Task: estimate the r²SCAN result for MnSn [P6/mmm, #191].
Answer: enthalpy of formation -0.04 eV per atom

Q: What does LDA give for rock-salt ScS?
A: The enthalpy of formation is -2.10 eV per atom.
In the lab, ScS (Fm-3m) shows a formation enthalpy of -413 kJ/mol, or -2.14 eV/atom (NaCl type, 298 K).

Task: estimate the r²SCAN result for Hf2N [Pnnm, #58].
Answer: enthalpy of formation -1.35 eV per atom

Q: What does r2SCAN+rVV10 give for PrCoB [P4/nmm]?
A: The enthalpy of formation is -0.36 eV per atom.

Q: What does r²SCAN give for AgCrTiS4 [I2_12_12_1, #24]?
A: The enthalpy of formation is -1.06 eV per atom.

Q: What does r²SCAN give for CaMnSe2 [P3m1, #156]?
A: The enthalpy of formation is -1.51 eV per atom.

Task: estimate the r2SCAN+rVV10 result for MgTe2O5 [Pbcn].
Answer: enthalpy of formation -1.66 eV per atom

Q: What does r²SCAN give for Zr2Ni3 [Cmcm, #63]?
A: The enthalpy of formation is -0.36 eV per atom.

Task: estimate the r²SCAN result for Mn12Fe17 [I-43m].
Answer: enthalpy of formation 0.18 eV per atom

Task: estimate the r²SCAN result for Mn2RuAl [F-43m, #216].
Answer: enthalpy of formation -0.39 eV per atom

Task: estimate the HSEsol result for AuInSe2 [I-42m].
Answer: enthalpy of formation -0.43 eV per atom

Q: What does r2SCAN+rVV10 give for ordered K0.5Na0.5Cl [R-3m, #166]?
A: The enthalpy of formation is -2.20 eV per atom.

Q: What does r2SCAN+rVV10 give for NaBaBS3 [P2_1/c, #14]?
A: The enthalpy of formation is -1.50 eV per atom.

Q: What does HSE06 give for CaVSiO5 [P2_1/c, #14]?
A: The enthalpy of formation is -2.96 eV per atom.

Task: estimate the r²SCAN result for Sr2(CN2)Cl2 [C2/m, #12].
Answer: enthalpy of formation -1.82 eV per atom

Q: What does r2SCAN+U give for ordered Mg0.5Cd0.5Fe2O4 [R3m, #160]?
A: The enthalpy of formation is -1.81 eV per atom.

Q: What does r²SCAN give for ScNb2O6 [P2_1/c, #14]?
A: The enthalpy of formation is -3.14 eV per atom.

Task: estimate the r2SCAN+U+rVV10 result for VO(OH)2 [C2/c, #15].
Answer: enthalpy of formation -1.78 eV per atom

Task: estimate the r²SCAN result for Th4BS3 [Cmmm, #65].
Answer: enthalpy of formation -1.66 eV per atom

Q: What does r2SCAN+rVV10 give for henmilite (Ca2Cu[B(OH)4]2(OH)4) [P-1]?
A: The enthalpy of formation is -1.69 eV per atom.

Task: estimate the r²SCAN result for LiY6S8 [Fm-3m, #225].
Answer: enthalpy of formation -2.29 eV per atom

Task: estimate the r²SCAN result for Ba2ZnSi2O7 [C2/c, #15].
Answer: enthalpy of formation -3.00 eV per atom

Q: What does r2SCAN+rVV10 give for LiSrSb [Pnma, #62]?
A: The enthalpy of formation is -1.14 eV per atom.

Task: estimate the r²SCAN result for K2Cu2Te5 [Cmcm, #63].
Answer: enthalpy of formation -0.51 eV per atom